Calculated properties

Q: What does r²SCAN+rVV10 give for a surface Cu atom (bonded to H and 9 Cu, and to Al of the adsorbate; 0.1 Å above the adsorbate-free surface's top heavy atom; one of 2 alike) beside reacted AlH3(NEtMe2) (split into C4H13AlN (on Cu) and H (on Cu)) on clean Cu(111) surface (coverage 1.14 × 10¹⁴ cm⁻²) (remark: other products may be lower)?
A: The bond length Cu-H is 1.72 Å, the shortest bond length Cu-Cu is 2.51 Å, the longest bond length Cu-Cu is 2.59 Å and the bond length Cu-Al (to the adsorbate) is 2.45 Å.